| crystal | system | theory | remark | result |
|---|---|---|---|---|
| amorphous SiO2 with 1.4 free OH per nm² | etch step (*O)SiF3 + H2O(g) → *OH + SiF3(OH)(g) (H2O breaking the last Si-O back bond; once the site has reacted with 2 HF), at the Si that starts bonded to F at 1.56, F at 1.57, F at 1.58 and O at 1.59 Å, whose 1.59 Å bond breaks, 1.45 nm² cell | HSE06-D3(BJ)//r2SCAN+rVV10 | one patch of a glass that a learned potential made; one site of one small amorphous model; the surface is metastable, as it has a lower form | computed electronic gap of the starting thin slab model, counting surface states 7.06 eV; E_HOMO (slab, before reaction, vs. vacuum) -9.25 eV; slab LUMO energy vs. vacuum before the reaction step -2.19 eV; computed electronic gap of the thin slab model at the TS geometry, counting surface states 6.98 eV; computed thin-slab band gap including surface states after the reaction step and removal of any gaseous product 7.03 eV; E_HOMO − E_vac of the slab (after the step, any gaseous product desorbed) -8.67 eV |
| 2×1-reconstructed Si(100) surface with each dimer atom capped by a single hydrogen atom | reaction Si-H* + Ta(NMe2)5 → Si-NMe2* + TaH(NMe2)4 (ligand's swap with surface hydrogen), calculated in a cell of 1.18 square nanometers | HSE06-D3(BJ)//r2SCAN+rVV10 | its k-points omit Γ, so the gap may be too wide | computed E_gap (thin slab, incl. surface states, before reaction) 2.12 eV; pre-reaction HOMO level of the slab relative to E_vac -5.50 eV; energy of the slab's lowest unoccupied state relative to the vacuum level before reaction -3.38 eV; computed E_gap (thin slab, incl. surface states, TS) 2.00 eV; computed thin-slab band gap including surface states after the reaction and removal of any gaseous product 2.05 eV; E_HOMO − E_vac of the slab after the reaction step with any gaseous product removed -5.17 eV |